Compound, Space group, System, Theory, Remark, Result, observed
MgMn2Pd5, I4/mmm, -, r2SCAN + spin-orbit coupling, -, local orbital moment on Mn for spin quantisation along the c axis 0.012 Bohr magnetons; orbital magnetic moment of manganese with spins along the a axis 0.012 Bohr magnetons, -
cassiterite (SnO2), -, "Sb_Sn defect, growth conditions giving the lowest defect formation energy", r2SCAN with HSE06 band edges, further charges may be stable, "E_f(q = 0, EF = E_VBM) 0.05 eV", -
(NO2)OsF6, Cmmm, -, r2SCAN+rVV10, -, N quadrupolar coupling magnitude 0.374 MHz; maximum nitrogen nuclear quadrupole resonance (NQR) frequency 0.331 MHz, -
CaY2In2, P4/mbm, -, r2SCAN meta-GGA, -, zz component of the In electric-field-gradient tensor in its principal axis system -9.06 ×10²¹ V/m²; (Vxx − Vyy)/Vzz at the In site 0.59; In quadrupolar coupling magnitude 169 MHz; maximum indium nuclear quadrupole resonance (NQR) frequency 27.4 MHz, -
SrMg2PtIn, I4mm, -, r2SCAN meta-GGA, -, zz component of the Pt electric-field-gradient tensor in its principal axis system -15.0 ×10²¹ V/m²; (Vxx − Vyy)/Vzz at the Pt site 0.00, -
silica(001) (α-cristobalite structure)–palladium(001) interface, -, -, r2SCAN+rVV10 with HSE06 band edges, -, Ec − EF at the interface 2.66 eV, Pd on SiO2 (amorphous): Schottky barrier for electrons = 4.2 eV (film)
YFeIrGe2, I-4m2, -, r2SCAN + spin-orbit coupling, -, magnetocrystalline anisotropy K 1.76 MJ/m³; magnetic anisotropy ΔE 0.94 meV per magnetic atom, -
WFe2Ir, I-4m2, Mössbauer hyperfine parameters of 193Ir, r2SCAN meta-GGA, -, electric quadrupole splitting at the iridium nucleus -0.85 mm/s; zz component of the Ir electric-field-gradient tensor in its principal axis system -5.49 ×10²¹ V/m²; (Vxx − Vyy)/Vzz at the Ir site 0.00, -
SrIrAs, P2_13, Mössbauer hyperfine parameters of 193Ir, r2SCAN meta-GGA, -, electric quadrupole splitting at the iridium nucleus 3.76 mm/s; zz component of the Ir electric-field-gradient tensor in its principal axis system 24.4 ×10²¹ V/m²; (Vxx − Vyy)/Vzz at the Ir site 0.00, -
HfRhPtAu, I-4m2, 197Au Mössbauer spectrum, r2SCAN meta-GGA, -, electric quadrupole splitting at the gold nucleus -2.21 mm/s; zz component of the Au electric-field-gradient tensor in its principal axis system -20.9 ×10²¹ V/m²; (Vxx − Vyy)/Vzz at the Au site 0.00, -
MnRhGa2, P4/mmm, -, r2SCAN + spin-orbit coupling, -, magnetocrystalline anisotropy K 0.98 MJ/m³; magnetic anisotropy ΔE 0.34 meV per magnetic atom; magnetocrystalline anisotropy field μ₀H_A 4.1 T; magnetic hardness parameter κ 1.87; theoretical (BH)_max 70 kJ/m³, -
spinel Lu2FeS4, -, -, r2SCAN and HSE06, -, strongest infrared line wavenumber 188 cm^-1; band strength A of the most intense IR absorption 2013 km/mol; infrared intensity sum 3411 km/mol; maximum polar-mode LO frequency ωLO 349 cm^-1, -
Rh2PtSn4, C2/m, -, r2SCAN meta-GGA, -, zz component of the Pt electric-field-gradient tensor in its principal axis system -18.2 ×10²¹ V/m²; (Vxx − Vyy)/Vzz at the Pt site 0.85, -
monolayer ZrNCl on Cu(110), -, -, r2SCAN+rVV10, -, sheet-induced vacuum level shift 0.167 eV, -
Tl2BaIrO6, Pmn2_1, Mössbauer hyperfine parameters of 193Ir, r2SCAN meta-GGA, -, electric quadrupole splitting at the iridium nucleus -3.04 mm/s; zz component of the Ir electric-field-gradient tensor in its principal axis system -19.6 ×10²¹ V/m²; (Vxx − Vyy)/Vzz at the Ir site 0.18, -
Y4NiIr2, R-3m, -, r2SCAN meta-GGA, -, Ir quadrupolar coupling magnitude 33.8 MHz; maximum iridium nuclear quadrupole resonance (NQR) frequency 16.9 MHz, -
Zr2Ir5AlB2, P4/mbm, -, r2SCAN meta-GGA, -, zz component of the B electric-field-gradient tensor in its principal axis system -0.28 ×10²¹ V/m²; B quadrupolar coupling magnitude 0.273 MHz; maximum boron nuclear quadrupole resonance (NQR) frequency 0.137 MHz, -
V8Os, I4/mmm, 189Os Mössbauer spectrum, r2SCAN meta-GGA, -, Os Mössbauer quadrupole coupling constant e²qQ 6.51 mm/s; zz component of the Os electric-field-gradient tensor in its principal axis system 9.13 ×10²¹ V/m²; (Vxx − Vyy)/Vzz at the Os site 0.00, -
ABW-type CsAlSiO4, -, temperature: 300 K, r2SCAN meta-GGA, -, κ_lat 2.3 W/m·K; monoisotopic lattice thermal conductivity 2.3 W/m·K; lattice thermal conductivity at a crystallite size of 100 nm 2.1 W/m·K; lattice thermal diffusivity (D_lat) 1.3 mm²/s; heat-capacity-weighted relative anharmonic linewidth (% of phonon frequency) 3.6, -
CsIrPoO6, Imma, Mössbauer hyperfine parameters of 193Ir, r2SCAN meta-GGA, -, electric quadrupole splitting at the iridium nucleus -1.15 mm/s; zz component of the Ir electric-field-gradient tensor in its principal axis system -6.91 ×10²¹ V/m²; (Vxx − Vyy)/Vzz at the Ir site 0.71, -
Y3IrCu2Al3, P-62m, -, r2SCAN meta-GGA, -, zz component of the Ir electric-field-gradient tensor in its principal axis system -16.4 ×10²¹ V/m²; (Vxx − Vyy)/Vzz at the Ir site 0.00; Ir quadrupolar coupling magnitude 323 MHz; maximum iridium nuclear quadrupole resonance (NQR) frequency 162 MHz, -
Nb6FePt, Pm-3, -, r2SCAN meta-GGA, -, mean spins by Hirshfeld partitioning (Fe) 2.51 μB, -
Ba6AuP2I3, C2/m, -, r2SCAN+rVV10, -, nearest-neighbour Ba–P distance 3.18 Å; nearest-neighbour Ba–Au distance 3.26 Å; nearest-neighbour Ba–I distance 3.60 Å, -
BaAuCmSe3, Cmcm, -, r2SCAN+rVV10, -, Au quadrupolar coupling magnitude 117 MHz; maximum gold nuclear quadrupole resonance (NQR) frequency 65.3 MHz, -